Calculated properties

With r2SCAN+U, we obtain for Cu3Cr2O8 in P-1 a nearest neighbours (Cr–O) of 1.63 Å and a nearest neighbours (Cu–O) of 1.91 Å.

With r²SCAN, we obtain for Sr3Ta2O8 in R-3m (remark: elastically unstable) an elastic constant (C11) of 109 GPa, an elastic constant (C12) of 48.1 GPa, an elastic constant (C13) of 72.7 GPa, an elastic constant (C33) of 224 GPa, an elastic constant (C44) of -4.8 GPa and an elastic constant (C14) of -0.6 GPa.

Calculations on Y2TiS5 in Pnma with r²SCAN yield a bulk modulus of 91 GPa.

With r²SCAN, we obtain for Pr2Mn3Cu9As7 in P-6 a bulk modulus of 103 GPa.

Calculations on CaTe3O8 in C2/c with r²SCAN yield an electron mass (at 10° from the normal to the bc plane) of 0.33 m_e, an electron mass (at 10° from c) of 0.79 m_e and an electron mass (along b) of 0.98 m_e.

Calculations on ZrTi2Pd in P4/mmm with r²SCAN yield a states at the Fermi level per eV per atom of its element (Zr 4d) of 0.51, a states at the Fermi level per eV per atom of its element (Ti 3d) of 1.24 and a states at the Fermi level per eV per atom of its element (Pd 4d) of 0.20.

With r2SCAN+rVV10, we obtain for NaHgNpCl6 in P312 a net magnetic moment of 0.4 μB/atom.

Calculations on CaMg14VO16 in P4/mmm with r2SCAN+U shifted to the HSE06 gap yield an onset of direct absorption at 1 per μm of 5.08 eV, a theoretical onset above band gap of 2.01 eV, an onset of direct absorption at 10 per μm of 5.14 eV, a direct absorption at 589 nm of 0.00 per μm and an efficiency of an ideal solar cell 0.5 μm thick by direct absorption of 0.1 %.

Calculations on VRh in Cmmm with r²SCAN yield a states at the Fermi level of 0.46 per eV per atom.

Calculations on NaSrAs in P-62m with r2SCAN + spin-orbit coupling yield a r2SCAN gap with the coupling of 1.47 eV.

Calculations on La2Mg4RuPt in Amm2 with r²SCAN yield a plasma frequency of 2.77 eV, a rms Fermi velocity of 3.33 ×10⁵ m/s, a resistivity times mean free path of 24.0 ×10⁻¹⁶ Ω m², a lowest plasma frequency of 1.82 eV, a highest plasma frequency of 3.61 eV and a resistivity times mean free path along best axis of 13.9 ×10⁻¹⁶ Ω m².

Calculations on C15H13ClNO2PSe in P-1 with r2SCAN+rVV10 yield a volume of 11 Å³/atom.